When ordered Ge0.5Si0.5O2 (C222_1) (shear strain of +2.4% between the [010] and [100] directions) is calculated with PBE, the average nearest-neighbor distance is 1.666 Å.
We ran PBEsol on K2YTe2F (Cmmm) (on the lattice of Ag2YTe2F) and found that its average nearest-neighbor distance is 2.601 Å and its average K-site bond length (6 nearest neighbors) is 3.000 Å.
When ordered Ge0.5Si2.5N4 (Pm) ((001) plane strained biaxially by -2.4%, remaining dimensions unchanged) is calculated with PBE, the average nearest-neighbor distance is 1.725 Å, the minimum first-shell coordination distance d_min of N is 1.708 Å and the maximum first-shell bond length around nitrogen is 1.821 Å.
We ran PBEsol on Hf2 N3 Ti1 (C2/m) (under uniaxial strain of -3% in the [001] direction, other dimensions fixed) and found that its average nearest-neighbor distance is 2.155 Å, its minimum first-shell coordination distance d_min of Ti is 2.124 Å and its maximum first-shell bond length around titanium is 2.274 Å.
When a freestanding sheet of Ga8 S1 Se5 Te2 is calculated with PBEsol, the average nearest-neighbor distance is 2.459 Å, the distance between the outermost atomic planes is 5.103 Å, the length of lattice vector a is 3.817 Å, the b is 13.17 Å and the average Ga-site bond length (4 nearest neighbors) is 2.488 Å.
We ran r2SCAN on Al5 Mo3 (P4/mmm) (shear strain of +1.5% between the [110] and [001] directions) and found that its average nearest-neighbor distance is 2.688 Å, its minimum first-shell coordination distance d_min of Al is 2.687 Å and its maximum first-shell bond length around aluminum is 2.842 Å.
When Fe1 Pd1 (P4/mmm) (with the lattice vectors of NiFe) is calculated with PBE, the average nearest-neighbor distance is 2.516 Å and the average Pd-site bond length (12 nearest neighbors) is 2.519 Å.
We ran rev-vdW-DF2 on Ge2TeSe (Pmc21) (-3.6% uniaxial strain along [100], other dimensions held) and found that its average nearest-neighbor distance is 2.622 Å, its minimum first-shell coordination distance d_min of Te is 2.762 Å and its maximum first-shell bond length around tellurium is 2.848 Å.
We ran PBE on Cd1 Mn1 Te2 (R3m) (under uniaxial strain of -2.25% in the [11-20] direction, other dimensions fixed) (remark: not the ground state) and found that its average nearest-neighbor distance is 2.752 Å, its minimum first-shell coordination distance d_min of Te is 2.713 Å and its maximum first-shell bond length around tellurium is 2.846 Å.
When Cs1 Nb1 O3 (Amm2) is calculated with r2SCAN (remark: doubtful), the average nearest-neighbor distance is 2.074 Å.
We ran PBEsol on Nb3 W1 (P4/mmm) ((100) plane strained biaxially by +1.6%, remaining dimensions unchanged) and found that its average nearest-neighbor distance is 2.817 Å, its minimum first-shell coordination distance d_min of W is 2.817 Å and its maximum first-shell bond length around tungsten is 2.847 Å.
We ran PBEsol on B1 Ga1 N1 P1 (P3m1) (with the lattice vectors of AlBNP) and found that its average nearest-neighbor distance is 1.762 Å and its average Ga-site bond length (3 nearest neighbors) is 1.949 Å.
When Al1 C6 Si2 (C222) (with the lattice vectors of AlSi2O6) is calculated with PBEsol, the average nearest-neighbor distance is 1.729 Å and the average C-site bond length (2 nearest neighbors) is 1.621 Å.
When a freestanding sheet of ordered TiTe1.5S0.5 (under an in-plane biaxial strain of +3%) is calculated with PBEsol, the average nearest-neighbor distance is 2.593 Å, the distance between the outermost atomic planes is 3.719 Å, the minimum first-shell coordination distance d_min of S is 2.403 Å and the maximum first-shell bond length around sulfur is 2.409 Å.
We ran PBEsol on Co1 Fe2 Ni1 (P4mm) (under uniaxial strain of +1.5% in the [100] direction, other dimensions fixed) and found that its average nearest-neighbor distance is 2.479 Å, its minimum first-shell coordination distance d_min of Fe is 2.470 Å and its maximum first-shell bond length around iron is 2.520 Å.
When Ge1 Mg1 Sr1 (F-43m) (with the lattice vectors of CaMgGe) is calculated with PBEsol, the average nearest-neighbor distance is 2.911 Å and the average Sr-site bond length (4 nearest neighbors) is 2.911 Å.
When a freestanding sheet of S1 Se3 Sn3 Te2 is calculated with r2SCAN, the average nearest-neighbor distance is 2.730 Å, the distance between the outermost atomic planes is 3.382 Å, the length of lattice vector a is 3.918 Å, the b is 20.26 Å and the average Sn-site bond length (6 nearest neighbors) is 2.775 Å.
When Nb1 Pd1 Y1 Zn1 (Pm) (with the lattice vectors of YNbNiZn) is calculated with PBE, the average nearest-neighbor distance is 2.671 Å and the average Pd-site bond length (5 nearest neighbors) is 2.675 Å.
We ran r2SCAN on Th2CeO6 (Immm) (+1.6% uniaxial strain along [001], other dimensions held) and found that its average nearest-neighbor distance is 2.401 Å, its minimum first-shell coordination distance d_min of Ce is 2.392 Å and its maximum first-shell bond length around cerium is 2.401 Å.
When Mo1 Se2 Te2 W1 (P-6m2) (under uniaxial strain of +2.25% in the [1-100] direction, other dimensions fixed) is calculated with rVV10, the average nearest-neighbor distance is 2.674 Å, the minimum first-shell coordination distance d_min of W is 2.603 Å and the maximum first-shell bond length around tungsten is 2.621 Å.
When Sc2In2AlN5 (R3m) (+1.6% biaxial strain in the (0001) plane, other dimensions held) is calculated with PBEsol, the average nearest-neighbor distance is 2.238 Å, the minimum first-shell coordination distance d_min of Sc is 2.239 Å and the maximum first-shell bond length around scandium is 2.268 Å.
We ran PBE on Al4 C4 Zr1 (P-3m1) (under uniaxial strain of -3% in the [1-100] direction, other dimensions fixed) and found that its average nearest-neighbor distance is 2.024 Å, its minimum first-shell coordination distance d_min of Al is 1.922 Å and its maximum first-shell bond length around aluminum is 2.213 Å.
When Li3VO4 (Pmn21) (+1.6% uniaxial strain along [010], other dimensions held) is calculated with PBE, the average nearest-neighbor distance is 1.825 Å, the minimum first-shell coordination distance d_min of V is 1.726 Å and the maximum first-shell bond length around vanadium is 1.735 Å.
When YInAl2N4 (P4/mmm) (on the lattice of ScInAl2N4) is calculated with PBEsol, the average nearest-neighbor distance is 2.140 Å and the average Y-site bond length (6 nearest neighbors) is 2.195 Å.
When Hg5ZnP2BiAs (Amm2) is calculated with PBEsol (remark: doubtful), the average nearest-neighbor distance is 2.520 Å.
When SnMgSeTe (P3m1) (on the lattice of PbMgSeTe) is calculated with r2SCAN, the average nearest-neighbor distance is 2.735 Å and the average Sn-site bond length (4 nearest neighbors) is 2.984 Å.
When Hg2STe (P3m1) (+2% biaxial strain in the (0001) plane, other dimensions held) is calculated with r2SCAN, the average nearest-neighbor distance is 2.691 Å, the minimum first-shell coordination distance d_min of Te is 2.827 Å and the maximum first-shell bond length around tellurium is 2.869 Å.
When InGa3N3Sb (P3m1) (+2% biaxial strain in the (0001) plane, other dimensions held) is calculated with rev-vdW-DF2, the average nearest-neighbor distance is 2.112 Å, the minimum first-shell coordination distance d_min of In is 2.265 Å and the maximum first-shell bond length around indium is 2.265 Å.
We ran rev-vdW-DF2 on Ge1 O6 Si1 W1 (P2) ((010) plane strained biaxially by +1.6%, remaining dimensions unchanged) and found that its average nearest-neighbor distance is 1.697 Å, its minimum first-shell coordination distance d_min of Si is 1.599 Å and its maximum first-shell bond length around silicon is 1.683 Å.
When graphite (C) (P6_3/mmc) ((0001) plane strained biaxially by -2.4%, remaining dimensions unchanged) is calculated with rev-vdW-DF2, the average nearest-neighbor distance is 1.389 Å, the minimum first-shell coordination distance d_min of C is 1.389 Å and the maximum first-shell bond length around carbon is 1.389 Å.
We ran PBEsol on Bi1 Fe1 O6 Sc2 (Cm) ((001) plane strained biaxially by +2%, remaining dimensions unchanged) and found that its average nearest-neighbor distance is 1.948 Å, its minimum first-shell coordination distance d_min of Sc is 1.960 Å and its maximum first-shell bond length around scandium is 2.110 Å.
When Mo1 S3 Se1 V1 (P3m1) (with the lattice vectors of NbMoS3Se) is calculated with PBE+D3(BJ), the average nearest-neighbor distance is 2.412 Å and the average V-site bond length (6 nearest neighbors) is 2.425 Å.